Computed values

Pd8Pb2Bi (space group C2/m) / PBEsol / volume per atom 17.1 Å^3/atom